| compound | space group | functional | result |
|---|---|---|---|
| SnNiCu | P4_2/mmc | PET-OMat-S (machine-learned potential) | single-crystal elastic constant C44 53.23 GPa; Poisson's ratio (Voigt–Reuss–Hill average) 0.331; polycrystalline longitudinal sound velocity 4.529 km/s; polycrystalline transverse sound velocity 2.275 km/s; Debye temperature derived from elastic moduli 297.9 K |
| OsCs2O2F4 | C2/m | WC | atomic volume 18.1 Å3/atom |